Task: estimate the PBE result for C$_{2}$NTa$_{6}$ (P312) (+1.5% biaxial strain in the (0001) plane, other dimensions held).
Answer: calculated bandgap 0.00 eV

Q: What does B3LYP give for Cd$_{2}$Pb$_{2}$S$_{5}$Sn (R3m)?
A: The calculated bandgap is 1.51 eV.

Q: What does WC give for trisodium arsenide (P6$_{3}$/mmc) (remark: doubtful: the gap is so narrow that the bands may be crossed or inverted)?
A: The calculated bandgap is 0.13 eV.

In experiments on ScN (Fm-3m), the band gap is 0.9 eV.
Q: What does HSEsol give for B1 scandium(III) nitride?
A: The calculated bandgap is 0.84 eV.